Calculated properties

Task: estimate the DFT-LDA result for Mo₆Cu₇ [R3̄m, no. 166] (under biaxial strain of +3% in the (0001) plane, other dimensions fixed).
Answer: average DOS within approximately ±0.4 eV of the Fermi level 0.838 states/eV per atom, energy relative to the unstrained structure 38.91 meV/atom and average in-plane normal stress (+ tensile, − compressive) 14.89 GPa